Simulation summary

crystal; symmetry; method; result
AgCl₆Fr₂Tm; Fm-3m, cubic; r2SCAN+rVV10; "nearest neighbours (Tm–Cl) 2.58 Å; nearest neighbours (Ag–Cl) 2.72 Å; nearest neighbours (Fr–Cl) 3.75 Å"
I₆NaRb₂Tl₃; C2/m, monoclinic; r2SCAN+rVV10; "calculated least direct gap 3.26 eV; calculated band gap with spin-orbit coupling 2.89 eV"
Ba₃BiZn₃; P6₃/m, hexagonal; DFT (r2SCAN); "quadrupole coupling size (Bi) 401 MHz; highest NQR line (Bi) 66.8 MHz"
La₄Sb₃Te; I4/mmm, tetragonal; r2SCAN+rVV10; "electrons per atom (filled shells, La 5d) 2.0; electrons per atom (filled shells, La 4f) 0.2; band centre from the Fermi level (filled shells, La 4f) -1.92 eV; electrons per atom (filled shells, Sb 5s) 1.5; band centre from the Fermi level (filled shells, Sb 5s) -9.08 eV; electrons per atom (filled shells, Sb 5p) 3.7"